* NbCr (Pm-3m), (110) surface, 6.5 Å film: DFT (LDA) magnetic moment 0.46 Bohr magnetons per atom
* tetragonal VWFe₂ (110) (P4/mmm), d_slab = 5.8 Å: DFT (r2SCAN) (remark: doubtful) magnetic moment 0.49 Bohr magnetons per atom
* rubidium hexafluororuthenate(V) (RbRuF₆), (11-20) slab, thickness ≈ 8 Å, Cl substituted for the outermost F: DFT-PBEsol magnetic moment 0.38 Bohr magnetons per atom
* monoclinic Ir₂Pt₂Ni₃ (C2/m): DFT (LDA) magnetic moment 0.25 Bohr magnetons per atom